Formula; Space group; Theory; Position of the reflectivity dip [nm]; R at the reflectance dip [%]
Cu3CrS4; I-42m; r2SCAN; 660; 30
Hf3Co2Ru; P4/mmm; r2SCAN; 600; 44